DFT results

tetragonal Fe1 Mn1 Ni6 in #123, +2.4% uniaxial strain along [001]
functional: GGA-PBE
a-axis lattice constant: 4.986 angstrom
cell parameter along the c axis: 3.647 angstrom
ρ: 8.478 g/cm^3
average distance from each atom to its closest neighbor: 2.482 angstrom
shortest Fe–neighbor distance in the first coordination shell: 2.493 angstrom
distance from Fe to its farthest first-shell neighbor: 2.525 angstrom

rhombohedral Al1 Ga1 In2 P4 in #160, at 1 GPa
functional: r2SCAN meta-GGA
a-axis lattice constant: 3.999 angstrom
cell parameter along the c axis: 39.31 angstrom
ρ: 4.119 g/cm^3
average distance from each atom to its closest neighbor: 2.413 angstrom
shortest Al–neighbor distance in the first coordination shell: 2.359 angstrom
distance from Al to its farthest first-shell neighbor: 2.415 angstrom